Calculated properties

Compound, Space group, System, Theory, Remark, Result, measured
Ni3O4Zn, "R-3m, rhombohedral", "neutral V_Zn defect, 32-atom cell", DFT-PBEsol, -, mean radial displacement of the defect's first coordination shell (positive outward) 0.052 Å; largest displacement of a host atom 0.118 Å, -
BiI6La, -, ultrathin sheet, DFT-HSE06, -, computed widest gap in the density of states around E_F 3.898 eV; computed E_gap (HOMO-LUMO) 3.898 eV, -
3R-NbS2, -, "ultrathin sheet, 3 layers", MS2, -, workfunction 6.2 eV, -
TiSiGe, Fdd2, "(100) surface, 3.7 Å film", DFT (LDA), -, computed E_g 0.0 eV, -
CuSe, "P4/nmm, tetragonal", -, PBE+D3(BJ), -, a-axis lattice constant 3.709 Å; c lattice constant 5.238 Å; crystal density 6.568 g cm⁻³; average distance from each atom to its closest neighbor 2.425 Å; mean interlayer spacing ⟨d⟩ 5.238 Å, "CuSe (klockmannite, P63/mmc): density 6.122 g/cm³ (298 K, X-ray density)"
LiIr, P-6m2, "(11-20) surface, 7.9 Å film", DFT-PBEsol, -, workfunction 3.6 eV, -
willemite-II N4Si3, -, "neutral H_i defect, 28-atom cell, Si-rich", DFT (LDA), doubtful: it includes the strain energy of another functional's geometry, ΔE_f 2.6 eV, -
N2NbTa, "Cmc2_1, orthorhombic", "(110) facet, 12.3 Å film", PET-OMat-S (machine-learned potential), -, E_surf 2.6 J/m2, -
GeNi2Pt2Si3, "Pm, monoclinic", "neutral V_Si defect (next to 4 Ni, 2 Pt and 2 Si), 32-atom cell, from the pure elements", DFT-r2SCAN, doubtful: it includes the strain energy of another functional's geometry, ΔE_f 1.3 eV, -
MoSe3TeW, "P3m1, trigonal", "As_Se defect (site 4 of 6), 1 in 18", optB88-vdW, doubtful: it includes the strain energy of another functional's geometry, substitution energy E_sub 1.4 eV, -
Si5Sn, "I-4m2, tetragonal", "Bi_Sn defect, 1 in 5", DFT-r2SCAN, -, computed widest gap in the density of states around E_F 0.484 eV; computed E_gap (HOMO-LUMO) 0.000 eV, -
Nb2O8VW, "Cmm2, orthorhombic", "(010) facet, 6.8 Å film", SevenNet-l3i5 (machine-learned potential), not the ground state, E_surf 0.6 J/m2, -
AsIn2P, "R3m, rhombohedral", "(11-20) facet, 6.4 Å film", DFT-HSE06, -, electron affinity 4.3 eV, -
NiAg3, Pm-3m, "(111) surface, 6.9 Å film", DFT-PBE, -, workfunction 4.6 eV, -
fcc Ir, Fm-3m, "(111) surface, 11.2 Å film", MEAM (force field), -, E_surf 2.8 J/m2, -
Cd3S4Zn, "P3m1, trigonal", "neutral V_Cd defect (site 2 of 3), under -2.4% of biaxial strain in the (0001) plane (on the ordered crystal's own axes), 32-atom cell, from the pure elements", DFT (LDA), doubtful, ΔE_f 3.2 eV, -